{"compound": "CuAl3P2Se2", "space_group": "P-4m2", "method": "PBEsol, with HSE06's band energies", "relative contribution of acoustic modes to the resistivity of holes, to the nearest 5% [%]": 5, "hole momentum relaxation time [fs]": 31, "hole mobility μ_h along the tetragonal, trigonal or hexagonal c axis [cm²/(V s)]": 36, "μ_p along the axis of maximum hole mobility, from full matrix elements [cm²/(V s)]": 61, "p-type Seebeck coefficient magnitude predicted by that model for 10¹⁸ carriers/cm³ [uV/K]": 510, "HSE06 valence-band density-of-states mass [m0]": 1.40}
{"compound": "CuAlGeS4", "space_group": "I-4", "method": "BSE on r2SCAN", "sulfur K-edge XANES linear dichroic signal [Mb]": 0.06, "Bethe-Salpeter exciton binding energy E_b of the first S 1s absorption peak [eV]": 1.2}